Calculated properties

In2ICl, freestanding sheet by PET-OMat-S (machine-learned potential) (remark: doubtful: the cell and its end members may not have kept one structure) -> alloy formation energy referenced to the corresponding InI and InCl sheets 28.03 meV/atom
In4ICl3, freestanding sheet by vdW-DF-cx (remark: doubtful: it includes the strain energy of another functional's geometry) -> alloy formation energy referenced to the corresponding InI and InCl sheets 35.50 meV/atom